First-principles data

* trigonal WNbC (P3m1, #156): PBEsol+DMFT maximum PM-phase persistent d-shell moment 0.000 μ_B, largest equal-time local magnetic moment of any d shell 1.681 μ_B, quasiparticle mass enhancement 1.036
* orthorhombic AlFe (Imma, #74), (001)-plane biaxial strain: +3%, cell clamped out of plane: PBEsol+DMFT maximum PM-phase persistent d-shell moment 1.432 μ_B, largest equal-time local magnetic moment of any d shell 2.130 μ_B, quasiparticle mass enhancement 3.849
* Ti6PtAl (Pm-3): PBEsol+DMFT maximum PM-phase persistent d-shell moment 0.247 μ_B, largest equal-time local magnetic moment of any d shell 1.662 μ_B, quasiparticle mass enhancement 1.240
* orthorhombic VCa2O3 (Immm, #71), under uniaxial strain of -0.8% in the [010] direction: PBEsol+DMFT maximum PM-phase persistent d-shell moment 2.928 μ_B, largest equal-time local magnetic moment of any d shell 2.999 μ_B
* Fe5Ga (C2/m), +0.8% uniaxial strain along [010]: PBEsol+DMFT maximum PM-phase persistent d-shell moment 1.978 μ_B, largest equal-time local magnetic moment of any d shell 2.434 μ_B
* BaMn2Sn2 (I4/mmm): PBEsol+DMFT maximum PM-phase persistent d-shell moment 3.568 μ_B, largest equal-time local magnetic moment of any d shell 3.694 μ_B
* CoCN2 (P63/mmc), -3% biaxial strain in the (0001) plane: PBEsol+DMFT maximum PM-phase persistent d-shell moment 0.308 μ_B, largest equal-time local magnetic moment of any d shell 1.335 μ_B, quasiparticle mass enhancement 1.620
* HfNb2Si2C5 (R3m): PBEsol+DMFT maximum PM-phase persistent d-shell moment 0.104 μ_B, largest equal-time local magnetic moment of any d shell 1.619 μ_B, quasiparticle mass enhancement 1.050
* TiRhCoZn (F-43m), at 20 GPa: PBEsol+DMFT maximum PM-phase persistent d-shell moment 0.070 μ_B, largest equal-time local magnetic moment of any d shell 1.583 μ_B, quasiparticle mass enhancement 1.211
* WCoP (P-62m): PBEsol+DMFT maximum PM-phase persistent d-shell moment 0.119 μ_B, largest equal-time local magnetic moment of any d shell 1.367 μ_B, quasiparticle mass enhancement 1.165
* cubic Mo4HfSc (F-43m, #216): PBEsol+DMFT maximum PM-phase persistent d-shell moment 0.079 μ_B, largest equal-time local magnetic moment of any d shell 1.773 μ_B, quasiparticle mass enhancement 1.066
* trigonal NbSi4C5 (P3m1, #156): PBEsol+DMFT maximum PM-phase persistent d-shell moment 0.139 μ_B, largest equal-time local magnetic moment of any d shell 1.632 μ_B, quasiparticle mass enhancement 1.076
* TiCoIrAl (Pmmm): PBEsol+DMFT maximum PM-phase persistent d-shell moment 0.550 μ_B, largest equal-time local magnetic moment of any d shell 1.563 μ_B, quasiparticle mass enhancement 1.806
* tetragonal SnMnSr2O6 (I4/m, #87), using the Sr2TiSnO6 cell parameters: PBEsol+DMFT maximum PM-phase persistent d-shell moment 3.014 μ_B, largest equal-time local magnetic moment of any d shell 3.210 μ_B
* monoclinic NiIrCo3 (Cm, #8): PBEsol+DMFT maximum PM-phase persistent d-shell moment 0.758 μ_B, largest equal-time local magnetic moment of any d shell 1.633 μ_B, quasiparticle mass enhancement 2.042
* Mn2FeGa (F-43m): PBEsol+DMFT maximum PM-phase persistent d-shell moment 2.939 μ_B, largest equal-time local magnetic moment of any d shell 3.251 μ_B